Computed values

We ran r2SCAN+rVV10 on a C atom (in C2H6Ga; bonded to 3 H and Ga, and to Al of the surface) of reacted GaMe3 (split into C2H6Ga (on Al and F) and CH3 (on Al)) on (0001) surface of AlN with three fluorine atoms for every four outermost aluminum atoms (adsorbate coverage of 1.00 per nm²) (remark: the slab has an unscreened polarization field; other products may be lower) and found that its shortest bond length C-H is 1.09 Å, its longest bond length C-H is 1.11 Å, its bond length C-Ga is 1.96 Å, its bond length C-Al (to the surface) is 2.35 Å and its height above the adsorbate-free surface's top heavy atom is 0.5 Å.

We ran ωB97M-V/SMD//B3LYP-D4 on H3PO4 attack on an AlCl2(H2O)-OAl(OH)2(H2O) cluster representing Al2O3 with Al–O bond rupture in aqueous medium (3 additional explicit waters, etchant concentration 1 mol/L, via initial coordination of the entering group to the metal) (remark: this method missed its lab check; includes the metal's uptake of water; the metal may hold too few waters; forms with a further bridge, which can be much lower, were left out) and found that its electronic energy of the reactant complex relative to the separated reactants is -138.6 kJ/mol, its electronic energy of the first transition state relative to the separated reactants (Al-O forms) is -108.2 kJ/mol, its electronic energy of the intermediate relative to the separated reactants (with the bond whole and a new group other than water on the metal) is -146.6 kJ/mol, its electronic energy of the second transition state relative to the separated reactants (Al-O breaks) is -124.3 kJ/mol and its electronic energy of the product complex relative to the separated reactants is -137.4 kJ/mol.